SnS2, isolated sheet / revPBE+D3(BJ) / electron affinity χ 4.90 eV
RbCuTe (100) (P4/nmm), 11.8 Å slab / r2SCAN / electron affinity χ 1.94 eV